Calculated properties

When Al4GdO12Y3 [#6] is calculated with SevenNet-0 (machine-learned potential), the enthalpy of formation is -3.3 eV/atom.

We ran TM on C20H28Se4 [#2] (lattice fixed to that of C20H28S4) and found that its mh* (harmonic average over directions) is 1.233 m0.

When Ir7Ti [#225] is calculated with HSE, the enthalpy of formation is -0.5 eV/atom.

We ran optB88-vdW on NiPtZr2 [#26] and found that its N(E) within ~0.2 eV of EF is 0.809 states/eV per atom.

When SiY2Zn [#123] is calculated with TM, the mean magnitude of the group velocity on the Fermi surface is 3.809 10⁵ m/s.

When C5H8NO3PS [#14] is calculated with DFT-LDA (remark: doubtful), the electron effective mass is 8.22 m0.

We ran GW (G0W0 from r2SCAN) on C14H24Ge2 [#12] and found that its theoretical bandgap energy is 7.4 eV.

When La2PbRu2Si [#99] is calculated with HSE, the theoretical bandgap energy is 0.0 eV.